| formula | system | method | remark | ¹⁷O QCC (C_Q) [MHz] |
|---|---|---|---|---|
| InGaZnO4 quenched into the amorphous state at 3 K ps⁻¹ | O atom (bonded to 2 In, 1 Ga and 1 Zn; to 2 In and 1 Ga without the defect; 3.02 Å from the defect) at interstitial H (charge -1; as a hydroxyl; nearest metals Zn at 2.4 Å, Ga at 2.5 Å, In at 2.6 Å, In at 2.7 Å and Zn at 3.0 Å) | HSE06 on r²SCAN geometries | such values missed their lab check; a learned potential made the glass; it may ionize in a larger cell; metals trap two of the electrons, and in HSE06 such forms are almost never as stable as charge +1; includes a lasting rearrangement of the glass; the sign means little, as η is near 1 | -2.33 |